Calculated properties

Cs2SeF4Cl2 (I4/m)
functional: DFT-LDA
remark: doubtful
electron effective mass: 3.06 m_0

monoclinic Ge2PbSe8Sr3 (C2)
functional: r2SCAN meta-GGA
electron effective mass: 0.66 m_0

rhombohedral AuLaO (R-3m)
functional: SCAN+rVV10
electron effective mass: 0.60 m_0

tetragonal Ac4Ag4O4S3Se (I4mm)
functional: TASK
electron effective mass: 0.34 m_0